Calculated properties

Compound & Space group & Theory & Result \\
\hline
YbGa4 & I4/mmm & r2SCAN & mean Bader charge (Yb) 1.40 e; mean Bader charge (Ga) -0.35 e \\
Rb2S5 & P212121 & r2SCAN+rVV10 & electrons per atom (filled shells, Rb 4p) 6.0; band centre from the valence band top (filled shells, Rb 4p) -10.58 eV; electrons per atom (filled shells, S 3p) 4.4; band centre from the valence band top (filled shells, S 3p) -3.11 eV \\
NaN$_2$HO$_6$ & C2/c & r2SCAN & mean electron mass 17.00 m_e \\
HfGa$_2$Ba$_3$O$_8$ & P$\bar{3}$m1 & r2SCAN+SOC & valence spin splitting 0.00 meV; valence spin splitting coefficient α 0.00 eV Å; conduction spin splitting 0.00 meV; conduction spin splitting coefficient α 0.00 eV Å \\
B2 ScAg & Pm-3m & r2SCAN & colour CIELAB (L*) 65; colour CIELAB (a*) 9; colour CIELAB (b*) -5; colour CIELAB (C*) 10 \\
GaTl$_2$RbF$_6$ & P2$_1$/c & r2SCAN & electrons per atom (filled shells, Rb 4p) 5.9; band centre from the valence band top (filled shells, Rb 4p) -7.93 eV; electrons per atom (filled shells, Tl 6s) 1.8; band centre from the valence band top (filled shells, Tl 6s) -1.74 eV; electrons per atom (filled shells, Tl 6p) 0.4; band centre from the valence band top (filled shells, Tl 6p) -2.33 eV \\
GaInPd$_2$Sr & P4/nmm & r2SCAN & width of hyperbolic range 0.00 eV; mean interband ε2 from 800 to 2500 nm 39 \\
NpK$_2$CsO$_5$ & Immm & r2SCAN & mean Bader charge (Cs) 0.86 e; mean Bader charge (K) 0.86 e; mean Bader charge (Np) 2.88 e; mean Bader charge (O) -1.09 e \\
CaPTe$_3$ & P2$_1$/c & r2SCAN+rVV10 shifted to the HSE06 gap & computed onset above band gap 0.19 eV; onset of direct absorption at 10 per μm 2.09 eV; direct absorption at 589 nm 11 per μm; efficiency of an ideal solar cell 0.5 μm thick by direct absorption 21.0 % \\
ThLiRbCl$_6$ & P$\bar{3}$1c & r2SCAN+SOC & r2SCAN gap with the coupling 5.25 eV \\
Ga$_4$CuPt$_3$Ca$_2$ & P$\bar{4}$m2 & r2SCAN & unscreened plasma energy of free electrons 4.87 eV; least unscreened plasma energy over polarisations 3.75 eV; lowest plasmon 13.82 eV; plasmonic quality −ε1/ε2 at 633 nm 1.1; sunlight absorbed by an opaque piece 29 %; daylight through a 10 nm film 36 % \\
IrRu$_2$YC & P4/mmm & r2SCAN & mean interband ε2 from 800 to 2500 nm 19 \\